Computed values

With GGA-PBEsol, we obtain for WO3 (space group Pbcn) (+3.6% uniaxial strain along [001]) (remark: doubtful) an average electron effective mass of 0.36 m₀. When unstrained WO3 (P21/c) is measured, the electron mass is 0.9 m_e (298 K, approximate value).
With HSE, we obtain for Rb2SCl4Br2 (space group I4/mmm) a calculated lowest direct bandgap of 2.911 eV and a hole effective mass (harmonic mean over directions) of 1.460 m₀.
Calculations on SnIn4Sc5 (space group P4/mmm) with OFR2 yield a DOS within ~0.2 eV of EF of 1.026 states/eV per atom.
Calculations on TaAg3 (space group I4/mmm) (on the lattice of TaPd3) with LDA yield a DOS within ~0.2 eV of EF of 0.715 states/eV per atom and a ⟨vF⟩ of 3.438 10⁵ m/s.
With r2SCAN+rVV10, we obtain for InZr2N (space group P6_3/mmc) (-0.8% equibiaxial strain in (0001)) an average volume per atom of 17.2 Å^3/atom.
With r²SCAN, we obtain for In3Al2AsSb4 (space group C2) a calculated lowest direct bandgap of 0.731 eV.
With GFN1-xTB (tight binding), we obtain for Ti4GeSe10 (space group P-3m1) (with the lattice vectors of Ti4SnSe10) a DOS within ~0.4 eV of EF of 1.593 states/eV per atom.
Calculations on La2Zn2Cu (space group C2/m) with r2SCAN+SOC (remark: doubtful: it includes the strain energy of another functional's geometry) yield an E_form of -0.29 eV per atom.
Calculations on 4Hc-TaSe2 (space group P63mc) with LDA yield a DOS within ~0.4 eV of EF of 0.681 states/eV per atom.
Calculations on NaMgAsI6 (space group P312) with DD-r2SCANH yield a calculated lowest direct bandgap of 3.405 eV.
With r2SCAN+rVV10, we obtain for ytterbium oxysulfide (space group P-3m1) (external pressure of 6 GPa) an average volume per atom of 14.6 Å^3/atom.
With PET-OMat-S (machine-learned potential), we obtain for SnWS4 (space group Cm) (remark: doubtful: it includes the strain energy of another functional's geometry) an E_form of -0.26 eV per atom.
Calculations on Sn2PbCa3O9 (space group P-3m1) with GGA-PBEsol yield an E_form of -1.98 eV per atom.
With TM, we obtain for CoAg6Al (space group P4/mmm) (+2.25% biaxial strain in the (001) plane, other dimensions held) a magnetization M of 0.00 μB per atom.
With BEEF-vdW, we obtain for PtTbAs (space group F-43m) a magnetization M of 1.97 μB per atom.
With r²SCAN, we obtain for YScN2 (space group C2/m) (-4.5% uniaxial strain along [010], other dimensions held) an energy relative to the unstrained structure of 33.94 meV atom⁻¹ and a tension-positive uniaxial stress of -18.88 GPa.
With HISS, we obtain for N-niobium pentoxide (+1% equibiaxial strain in (001)) an average electron effective mass of 0.71 m₀. In the lab, Nb2O5 (α) shows an electron mass of 4 m_e (oxygen-deficient, n-type, Seebeck effect).
Calculations on MgCoV2 (space group F-43m) with BEEF-vdW (remark: without LO-TO splitting) yield a top zone-centre optical mode of 352 cm⁻¹.
With GGA-PBEsol, we obtain for BeCa3Ge6 (space group Pm) a DOS within ~0.2 eV of EF of 0.372 states/eV per atom.
With HSE, we obtain for Mo3Ge (space group Pm-3m) a calculated energy gap of 0.00 eV. As measured, Mo3Ge (A15, Pm-3n) has a band gap of 0 eV (a metal, no gap).
Calculations on bismuth monotelluride (space group Fm-3m) with BEEF-vdW yield a Poisson's ratio (Voigt–Reuss–Hill average) of 0.404.
Calculations on GaNaP (space group C2/m) with GGA-PBEsol yield an average electron effective mass of 0.15 m₀.
Calculations on Ti2Pb3O5F4 (space group I4/mmm) (external pressure of 4 GPa) with r²SCAN yield an average electron effective mass of 0.66 m₀.
With HSE, we obtain for rock-salt neptunium monosulfide (+2.4% equibiaxial strain in (001)) (remark: doubtful) a calculated energy gap of 0.00 eV.